Computed values

r²SCAN gives the (100) surface of Nb3Zn3N (Fd-3m) a γ_surf of 2.46 J m⁻².
r²SCAN gives C14 Fe2Zr (10-12) (P63/mmc) a γ_surf of 2.47 J m⁻².
r²SCAN predicts that GaGeNb (0 1 0) (Fdd2) has a γ_surf of 1.83 J m⁻².
r²SCAN gives N6TiZr5 (11-22) (P63/mcm) a γ_surf of 2.07 J m⁻².
r²SCAN gives the (011) surface of Bi6Zn2Ru8O27 (C2) a γ_surf of 1.05 J m⁻².
r²SCAN gives the (10-12) surface of Ho3CuGeS7 (P63) a γ_surf of 0.77 J m⁻².
r²SCAN gives the (110) surface of BeAl2S4 (I-42m) (remark: may be polar) a γ_surf of 1.20 J m⁻².
r²SCAN predicts that Al3FeSi2 (0 1 0) (Pbcn) (non-spin-polarized) has a γ_surf of 1.50 J m⁻².
r²SCAN predicts that Cd2MgS3 (3 1 0) (Cmc21) has a γ_surf of 0.49 J m⁻².
r²SCAN gives Ga6Ni4Y (11-20) (P-6m2) (non-spin-polarized) a γ_surf of 1.36 J m⁻².
r²SCAN gives Ba4OP2 (0 1 0) (Cmce) a γ_surf of 0.46 J m⁻².
r2SCAN+rVV10 gives the (011) surface of Ho(TeO3)Cl (Pnma) a γ_surf of 0.83 J m⁻².
GGA-PBEsol predicts that HfRh3Zr2 (11-20) (P-3m1) has a γ_surf of 1.62 J m⁻².
r²SCAN predicts that Mn3Nb6O11 (01-11) (P-3m1) (remark: may be polar) has a γ_surf of 1.51 J m⁻².
r²SCAN gives Cu6SiZn (1 1 1) (Fm-3m) a γ_surf of 1.30 J m⁻².
r²SCAN predicts that CoFe4Th (10-11) (P-6m2) has a γ_surf of 2.06 J m⁻².
r2SCAN+U+rVV10 predicts that O6SnTi2 (10-12) (P-31m) has a γ_surf of 1.29 J m⁻².
r²SCAN predicts that thortveitite-type yttrium pyrosilicate (1 3 2) has a γ_surf of 1.25 J m⁻².
r2SCAN+rVV10 predicts that the (100) surface of As4Se4 (P21/c) has a γ_surf of 0.19 J m⁻².
r2SCAN+rVV10 gives CuInMgTe3 (1 1 2) (I-42d) (remark: may be polar) a γ_surf of 0.55 J m⁻².
r²SCAN gives the (110) surface of MgAl2S4 (Fd-3m) (remark: may be polar) a γ_surf of 0.79 J m⁻².
r²SCAN predicts that the (01-15) surface of MnCo2Ga4 (R-3m) has a γ_surf of 1.42 J m⁻².
r²SCAN gives B4BaS7 (0 1 0) (Pmn21) a γ_surf of 0.40 J m⁻².
r²SCAN gives CoFe6 (21-37) (R-3m) a γ_surf of 2.70 J m⁻².
r²SCAN predicts that S4Zr3 (1 1 1) (Cmmm) has a γ_surf of 0.78 J m⁻².
r²SCAN gives BrK2NaO (2 1 0) (P4/mmm) a γ_surf of 0.38 J m⁻².
GGA-PBEsol predicts that TiZn2 Laves phase (10-12) has a γ_surf of 1.91 J m⁻².
r²SCAN predicts that the (10-10) surface of Ti4AlC3 (P63/mmc) has a γ_surf of 2.15 J m⁻².
r²SCAN predicts that Co2CuGe2 (02-21) (P3m1) has a γ_surf of 1.40 J m⁻².
r2SCAN+rVV10 gives AsBiCa2O6 (1 1 0) (Cmc21) a γ_surf of 0.82 J m⁻².
r²SCAN predicts that the (01-1) surface of SrSi7P10 (P1) has a γ_surf of 0.79 J m⁻².
r²SCAN predicts that IrSbZr (3 3 1) (F-43m) (remark: may be polar) has a γ_surf of 1.89 J m⁻².